Relaxed structures from a DFT study of the Ga vacancy at the Ga core of the Lomer edge dislocation in GaAs (F-43m)

They can include metastable forms and reference structures, such as a clean host or a free molecule. Learned potentials proposed many of the starting structures, and made any amorphous part.

The defect in the dipole's cell (As280Ga279, charge +1), relaxed in r2SCAN:
559
Lattice="19.9079 -20.1493 -2.0116 19.9108 20.1493 1.9971 0 0 16.0337" pbc="T T T"
As 10.617 -5.147 -0.19
Ga 19.954 -18.006 -0.01
As 22.051 -16.572 -0.013
As 18.076 -16.513 -0.01
Ga 24.431 -12.283 -0.011
Ga 20.434 -12.247 -0.01
Ga 16.535 -12.135 -0.009
Ga 12.627 -11.978 -0.006
As 26.508 -10.882 -0.011
As 18.523 -10.75 -0.009
As 22.449 -10.812 -0.011
As 10.615 -10.671 -0.008
As 14.626 -10.668 -0.012
Ga 8.741 -6.614 -0.01
Ga 12.491 -6.615 -0.009
Ga 16.469 -6.553 -0.016
Ga 20.345 -6.469 -0.014
Ga 24.363 -6.465 -0.012
Ga 28.463 -6.375 -0.012
Ga 32.588 -6.375 -0.012
As 6.786 -5.229 0.008
As 14.446 -5.23 0.006
As 18.32 -5.026 -0.012
As 22.295 -5.023 -0.01
As 26.344 -4.974 -0.01
As 34.706 -4.974 -0.012
As 30.525 -4.854 -0.01
Ga 5.573 -0.826 0.005
Ga 15.657 -0.824 0
Ga 1.558 -0.743 -0.001
Ga 19.673 -0.742 -0.008
Ga 23.715 -0.699 -0.01
Ga 37.335 -0.699 -0.015
Ga 27.813 -0.622 -0.012
Ga 33.238 -0.621 -0.013
Ga 9.397 -1.257 0.061
Ga 11.834 -1.256 0.064
As 19.555 -19.402 1.997
Ga 18.289 -15.095 1.994
Ga 22.259 -15.144 1.992
As 20.327 -13.674 1.993
As 24.349 -13.743 1.99
As 16.472 -13.516 1.995
Ga 18.517 -9.354 1.993
Ga 22.446 -9.364 1.992
Ga 26.496 -9.39 1.993
Ga 30.525 -9.397 1.992
Ga 10.615 -9.341 2.004
Ga 14.605 -9.314 1.985
As 8.636 -7.994 1.985
As 12.596 -7.996 1.985
As 16.56 -7.922 1.992
As 20.458 -7.895 1.992
As 24.455 -7.926 1.993
As 28.508 -7.873 1.993
Ga 10.615 -4.104 1.956
Ga 6.847 -3.854 2.004
Ga 14.384 -3.853 2.001
Ga 18.154 -3.623 1.999
Ga 22.122 -3.594 1.996
Ga 26.215 -3.518 1.994
Ga 34.836 -3.518 1.992
Ga 30.526 -3.359 1.993
As 8.818 -2.536 2.048
As 5.123 -2.21 2.006
As 16.107 -2.209 2.001
As 20.041 -2.146 1.996
As 24.051 -2.117 1.994
As 36.999 -2.117 1.99
As 28.219 -2.024 1.993
As 32.832 -2.024 1.991
Ga 8.2 1.897 2.004
Ga 13.031 1.898 2.002
Ga 4.063 2.089 1.999
Ga 17.169 2.089 1.994
Ga 21.187 2.143 1.994
Ga 25.126 2.203 1.994
Ga 35.926 2.204 1.989
Ga 28.793 2.679 1.992
Ga 32.259 2.679 1.992
As 10.616 3.107 2.001
As 6.253 3.455 1.994
As 14.979 3.455 1.993
As 19.089 3.577 1.993
As 23.065 3.635 1.994
As 26.769 3.929 1.992
As 34.283 3.929 1.991
As 30.526 4.276 1.992
Ga 8.6 7.724 2.001
Ga 12.633 7.724 2
Ga 16.71 7.865 1.998
Ga 20.707 7.901 1.996
Ga 24.607 8.013 1.992
Ga 28.515 8.17 1.992
As 10.617 9.247 2
As 14.633 9.267 1.999
As 18.693 9.336 1.998
As 22.619 9.398 1.994
As 26.515 9.48 1.989
Ga 24.675 13.596 1.986
Ga 16.78 13.684 1.997
Ga 20.798 13.68 1.993
As 18.848 15.127 1.996
As 22.823 15.122 1.993
As 12.413 -2.538 2.05
Ga 19.948 -18 4.002
As 22.042 -16.563 4
As 18.071 -16.508 4.001
Ga 24.432 -12.287 3.997
Ga 20.436 -12.249 3.998
Ga 16.537 -12.136 3.997
Ga 12.632 -11.982 4.003
As 26.509 -10.882 3.997
As 18.525 -10.75 3.998
As 22.451 -10.814 3.996
As 10.615 -10.68 4.008
As 14.629 -10.666 3.993
Ga 8.635 -6.676 4.001
Ga 12.595 -6.676 3.999
Ga 16.496 -6.562 4.001
Ga 20.366 -6.476 3.999
Ga 24.375 -6.467 3.998
Ga 28.467 -6.375 3.997
Ga 32.584 -6.375 3.997
As 10.615 -5.364 4.015
As 6.731 -5.224 4.004
As 14.499 -5.224 4.002
As 18.353 -5.037 4.001
As 22.314 -5.027 3.999
As 26.353 -4.974 3.998
As 34.697 -4.975 3.996
As 30.525 -4.853 3.997
Ga 9.4 -1.229 4.03
Ga 11.83 -1.229 4.029
Ga 5.55 -0.821 4.012
Ga 15.68 -0.821 4.006
Ga 1.539 -0.742 4.009
Ga 19.692 -0.742 4.002
Ga 23.726 -0.699 3.999
Ga 37.325 -0.699 3.995
Ga 27.818 -0.621 3.998
Ga 33.234 -0.621 3.996
As 7.746 0.528 4.009
As 13.484 0.529 4.008
As 3.677 0.696 4.008
As 17.554 0.696 4.003
As 21.585 0.747 4
As 25.62 0.816 3.999
As 35.431 0.817 3.994
As 29.282 1.342 3.997
As 31.769 1.343 3.997
Ga 10.616 4.639 4.006
Ga 6.408 4.906 4.002
Ga 14.824 4.905 4
Ga 18.882 5.005 3.998
Ga 22.852 5.054 3.998
Ga 26.681 5.303 3.997
Ga 34.372 5.303 3.995
Ga 30.526 5.576 3.997
As 8.582 6.215 4.004
As 12.65 6.215 4.003
As 16.792 6.406 4
As 20.814 6.475 3.999
As 24.669 6.633 3.995
As 28.516 6.835 3.996
As 32.536 6.836 3.994
Ga 14.647 10.759 4.003
Ga 18.695 10.784 4.001
Ga 22.625 10.795 3.996
Ga 26.538 10.836 3.984
As 16.687 12.223 4.002
As 24.583 12.227 3.993
As 12.634 12.277 4.004
As 20.684 12.254 3.998
Ga 22.987 16.526 4.004
Ga 19.02 16.555 4.003
As 21.1 18.003 4
As 19.555 -19.402 6.006
Ga 18.287 -15.09 6.007
Ga 22.257 -15.142 6.008
As 20.326 -13.67 6.006
As 24.348 -13.74 6.006
As 16.47 -13.51 6.008
Ga 18.528 -9.36 6.005
Ga 22.453 -9.368 6.002
Ga 26.499 -9.391 6.002
Ga 30.525 -9.397 6.001
Ga 10.615 -9.332 6.007
Ga 14.627 -9.333 6.006
As 8.607 -8.017 6.008
As 12.623 -8.017 6.006
As 16.574 -7.93 6.006
As 20.468 -7.9 6.004
As 24.461 -7.928 6.002
As 28.51 -7.873 6.002
Ga 10.614 -4.022 6.008
Ga 6.839 -3.869 6.01
Ga 14.391 -3.868 6.008
Ga 18.162 -3.625 6.005
Ga 22.129 -3.596 6.004
Ga 26.219 -3.519 6.002
Ga 34.832 -3.52 6
Ga 30.526 -3.36 6.001
As 8.784 -2.516 6.01
As 12.445 -2.517 6.011
As 5.119 -2.216 6.011
As 16.111 -2.215 6.006
As 20.048 -2.147 6.005
As 24.056 -2.118 6.004
As 36.994 -2.117 5.999
As 28.221 -2.024 6.002
As 32.83 -2.023 6
Ga 8.185 1.917 6.011
Ga 13.045 1.916 6.009
Ga 4.053 2.101 6.012
Ga 17.179 2.101 6.006
Ga 21.193 2.148 6.005
Ga 25.128 2.204 6.004
Ga 35.924 2.205 5.998
Ga 28.793 2.68 6.002
Ga 32.259 2.68 6.001
As 10.615 3.111 6.009
As 6.241 3.469 6.01
As 14.99 3.467 6.009
As 19.098 3.586 6.007
As 23.07 3.64 6.005
As 26.769 3.931 6.001
As 34.282 3.931 6
As 30.526 4.277 6.001
Ga 8.6 7.723 6.009
Ga 12.634 7.722 6.008
Ga 16.708 7.861 6.007
Ga 20.705 7.899 6.003
Ga 24.604 8.014 5.998
Ga 28.51 8.167 6.002
As 10.617 9.246 6.008
As 14.633 9.267 6.007
As 18.69 9.334 6.006
As 22.616 9.399 6.001
As 26.513 9.483 5.992
Ga 24.645 13.587 6.003
Ga 16.768 13.682 6.007
Ga 20.776 13.673 6.006
As 18.827 15.123 6.006
As 22.788 15.112 6.005
Ga 19.953 -18.004 8.012
As 22.051 -16.57 8.012
As 18.075 -16.511 8.011
Ga 24.431 -12.282 8.009
Ga 20.435 -12.245 8.011
Ga 16.536 -12.134 8.016
Ga 12.632 -11.981 8.011
As 26.509 -10.881 8.008
As 22.449 -10.81 8.009
As 10.615 -10.68 8.007
As 14.627 -10.665 8.02
As 18.523 -10.747 8.014
Ga 8.635 -6.677 8.015
Ga 12.594 -6.676 8.014
Ga 16.496 -6.562 8.012
Ga 20.366 -6.476 8.008
Ga 24.374 -6.467 8.007
Ga 28.467 -6.375 8.006
Ga 32.584 -6.375 8.005
As 10.614 -5.364 8.002
As 6.731 -5.225 8.016
As 14.499 -5.225 8.013
As 18.353 -5.037 8.009
As 22.314 -5.027 8.009
As 26.353 -4.974 8.007
As 34.697 -4.975 8.005
As 30.525 -4.853 8.006
Ga 9.4 -1.23 7.992
Ga 11.829 -1.231 7.992
Ga 5.55 -0.821 8.012
Ga 15.68 -0.821 8.006
Ga 1.54 -0.742 8.016
Ga 19.692 -0.742 8.009
Ga 23.726 -0.699 8.008
Ga 37.325 -0.699 8.003
Ga 27.817 -0.621 8.007
Ga 33.234 -0.621 8.005
As 7.746 0.528 8.011
As 13.484 0.527 8.011
As 3.677 0.696 8.015
As 17.554 0.696 8.01
As 21.585 0.747 8.009
As 25.62 0.816 8.009
As 35.431 0.817 8.003
As 29.282 1.342 8.005
As 31.769 1.343 8.005
Ga 10.616 4.64 8.012
Ga 6.407 4.908 8.018
Ga 14.824 4.905 8.017
Ga 18.883 5.007 8.013
Ga 22.854 5.058 8.01
Ga 26.678 5.302 8.007
Ga 34.374 5.302 8.005
Ga 30.526 5.577 8.005
As 8.582 6.217 8.015
As 12.651 6.216 8.014
As 16.792 6.407 8.016
As 20.815 6.478 8.012
As 24.67 6.639 8.007
As 28.514 6.834 8.006
As 32.538 6.835 8.005
Ga 14.643 10.758 8.012
Ga 18.688 10.78 8.011
Ga 22.613 10.79 8.008
Ga 26.515 10.815 8.006
As 16.681 12.22 8.012
As 20.672 12.248 8.01
As 24.567 12.219 8.007
As 12.632 12.276 8.012
Ga 22.979 16.524 8.01
Ga 19.013 16.553 8.01
As 21.093 18.002 8.009
As 19.567 -19.408 10.017
Ga 18.289 -15.093 10.015
Ga 22.259 -15.141 10.013
As 20.327 -13.672 10.013
As 24.349 -13.74 10.012
As 16.472 -13.515 10.017
Ga 18.516 -9.352 10.019
Ga 22.445 -9.362 10.014
Ga 26.495 -9.389 10.012
Ga 30.525 -9.396 10.011
Ga 10.615 -9.341 10.011
Ga 14.604 -9.313 10.028
As 8.633 -7.997 10.03
As 12.594 -7.995 10.029
As 16.558 -7.921 10.022
As 20.456 -7.893 10.017
As 24.455 -7.925 10.013
As 28.508 -7.871 10.011
Ga 6.845 -3.854 10.017
Ga 14.384 -3.854 10.014
Ga 18.154 -3.623 10.011
Ga 22.122 -3.594 10.011
Ga 26.215 -3.518 10.01
Ga 34.836 -3.519 10.009
Ga 30.526 -3.359 10.009
As 8.818 -2.538 9.972
As 12.409 -2.541 9.974
As 5.123 -2.21 10.017
As 16.107 -2.21 10.011
As 20.041 -2.146 10.014
As 24.051 -2.118 10.013
As 36.999 -2.117 10.008
As 28.219 -2.024 10.011
As 32.832 -2.024 10.009
Ga 8.199 1.898 10.016
Ga 13.029 1.896 10.015
Ga 4.063 2.09 10.024
Ga 17.169 2.09 10.018
Ga 21.187 2.145 10.015
Ga 25.126 2.203 10.014
Ga 35.926 2.204 10.008
Ga 28.792 2.679 10.01
Ga 32.259 2.679 10.01
As 10.616 3.108 10.017
As 6.253 3.456 10.025
As 14.978 3.454 10.025
As 19.089 3.579 10.019
As 23.065 3.638 10.014
As 26.768 3.929 10.012
As 34.283 3.93 10.01
As 30.526 4.277 10.009
Ga 8.6 7.725 10.019
Ga 12.633 7.724 10.018
Ga 16.71 7.866 10.018
Ga 20.707 7.903 10.017
Ga 24.604 8.014 10.016
Ga 28.51 8.168 10.01
As 10.617 9.248 10.018
As 14.632 9.268 10.018
As 18.691 9.337 10.018
As 22.617 9.401 10.016
As 26.513 9.483 10.019
Ga 24.645 13.587 10.013
Ga 16.768 13.682 10.016
Ga 20.776 13.673 10.015
As 18.827 15.123 10.015
As 22.788 15.112 10.013
Ga 10.611 -4.11 10.063
Ga 19.954 -18.002 12.018
As 22.05 -16.566 12.017
As 18.075 -16.511 12.018
Ga 24.431 -12.283 12.016
Ga 20.435 -12.247 12.018
Ga 16.534 -12.135 12.021
Ga 12.626 -11.978 12.02
As 26.508 -10.881 12.015
As 18.523 -10.75 12.019
As 22.448 -10.812 12.016
As 10.615 -10.671 12.024
As 14.626 -10.668 12.024
Ga 8.739 -6.617 12.021
Ga 12.483 -6.613 12.021
Ga 16.465 -6.552 12.028
Ga 20.343 -6.468 12.022
Ga 24.363 -6.464 12.017
Ga 28.462 -6.374 12.015
Ga 32.588 -6.375 12.015
As 6.784 -5.231 12.012
As 14.44 -5.23 12.009
As 18.317 -5.026 12.022
As 22.294 -5.022 12.018
As 26.344 -4.973 12.015
As 34.706 -4.974 12.013
As 30.525 -4.854 12.013
Ga 9.394 -1.261 11.962
Ga 11.834 -1.265 11.965
Ga 5.573 -0.825 12.019
Ga 15.657 -0.825 12.012
Ga 1.558 -0.742 12.025
Ga 19.674 -0.742 12.018
Ga 23.715 -0.699 12.017
Ga 37.336 -0.699 12.012
Ga 27.813 -0.622 12.015
Ga 33.238 -0.621 12.014
As 7.753 0.505 12.031
As 13.477 0.501 12.031
As 3.693 0.685 12.033
As 17.538 0.684 12.027
As 21.573 0.741 12.02
As 25.614 0.813 12.018
As 35.438 0.814 12.013
As 29.281 1.34 12.014
As 31.77 1.341 12.014
Ga 10.616 4.639 12.021
Ga 6.409 4.909 12.024
Ga 14.823 4.908 12.022
Ga 18.882 5.008 12.019
Ga 22.852 5.055 12.018
Ga 26.68 5.304 12.015
Ga 34.371 5.304 12.013
Ga 30.526 5.576 12.013
As 8.583 6.217 12.023
As 12.649 6.217 12.022
As 16.791 6.408 12.022
As 20.814 6.477 12.019
As 24.669 6.634 12.018
As 28.516 6.836 12.015
As 32.535 6.836 12.014
Ga 14.646 10.76 12.022
Ga 18.696 10.785 12.023
Ga 22.624 10.796 12.022
Ga 26.536 10.834 12.028
As 16.686 12.223 12.022
As 24.582 12.227 12.023
As 12.633 12.278 12.022
As 20.684 12.255 12.023
Ga 22.987 16.526 12.015
Ga 19.02 16.555 12.018
As 21.101 18.003 12.018
As 10.61 -5.146 12.211
As 19.567 -19.409 14.018
Ga 18.289 -15.093 14.021
Ga 22.259 -15.141 14.021
As 20.327 -13.672 14.021
As 24.349 -13.741 14.018
As 16.471 -13.516 14.023
Ga 18.516 -9.356 14.022
Ga 22.446 -9.365 14.019
Ga 26.495 -9.39 14.019
Ga 30.525 -9.396 14.019
Ga 10.615 -9.318 14.025
Ga 14.594 -9.311 14.023
As 8.628 -7.978 14.024
As 12.601 -7.977 14.023
As 16.556 -7.927 14.023
As 20.456 -7.896 14.021
As 24.454 -7.926 14.019
As 28.508 -7.873 14.019
Ga 7.125 -3.928 14.026
Ga 14.104 -3.927 14.024
Ga 18.012 -3.622 14.022
Ga 22.065 -3.593 14.021
Ga 26.195 -3.519 14.019
Ga 34.856 -3.52 14.017
Ga 30.526 -3.365 14.018
As 9.308 -2.659 14.029
As 11.917 -2.661 14.036
As 5.37 -2.242 14.028
As 15.859 -2.241 14.023
As 19.938 -2.157 14.022
As 24.011 -2.122 14.02
As 37.038 -2.122 14.016
As 28.207 -2.027 14.019
As 32.844 -2.027 14.017
Ga 8.197 1.901 14.026
Ga 13.034 1.9 14.025
Ga 4.062 2.099 14.028
Ga 17.17 2.098 14.023
Ga 21.186 2.147 14.021
Ga 25.126 2.204 14.021
Ga 35.926 2.205 14.015
Ga 28.793 2.679 14.018
Ga 32.259 2.679 14.017
As 10.617 3.107 14.026
As 6.253 3.46 14.027
As 14.978 3.459 14.025
As 19.09 3.583 14.023
As 23.065 3.637 14.021
As 26.769 3.929 14.018
As 34.282 3.93 14.017
As 30.526 4.276 14.017
Ga 8.601 7.724 14.027
Ga 12.633 7.724 14.026
Ga 16.71 7.865 14.025
Ga 20.707 7.901 14.023
Ga 24.606 8.014 14.022
Ga 28.515 8.17 14.019
As 10.617 9.248 14.026
As 14.633 9.268 14.025
As 18.692 9.336 14.025
As 22.618 9.398 14.022
As 26.515 9.48 14.025
Ga 24.673 13.596 14.029
Ga 16.779 13.685 14.026
Ga 20.797 13.68 14.028
As 18.847 15.127 14.024
As 22.822 15.122 14.026
As 7.752 0.504 16.022
As 13.479 0.506 16.022
As 3.693 0.683 16.024
As 17.538 0.684 16.018
As 21.573 0.74 16.022
As 25.614 0.813 16.023
As 35.438 0.814 16.018
As 29.281 1.34 16.021
As 31.77 1.341 16.021
Ga 10.616 4.638 16.031
Ga 6.409 4.909 16.03
Ga 14.823 4.908 16.028
Ga 18.882 5.007 16.027
Ga 22.853 5.055 16.025
Ga 26.681 5.303 16.023
Ga 34.371 5.304 16.021
Ga 30.526 5.576 16.022
As 8.583 6.216 16.03
As 12.649 6.216 16.029
As 16.791 6.408 16.028
As 20.814 6.476 16.027
As 24.669 6.633 16.024
As 28.517 6.835 16.022
As 32.535 6.836 16.021
Ga 14.647 10.759 16.029
Ga 18.696 10.783 16.028
Ga 22.625 10.793 16.025
Ga 26.546 10.837 16.024
As 16.687 12.222 16.029
As 24.584 12.221 16.025
As 12.634 12.277 16.029
As 20.685 12.252 16.027
Ga 23.129 16.526 16.026
Ga 19.077 16.556 16.027
As 21.203 17.991 16.026
